Calculated properties

| Compound | Space group | Functional | Result |
|---|---|---|---|
| AgIn5S8 | F-43m | r²SCAN+rVV10 | calculated least direct gap 0.55 eV |
| ScSb₃S₆ | No. 148 | HSE | calculated least direct gap 2.39 eV; calculated band gap with spin-orbit coupling 2.27 eV |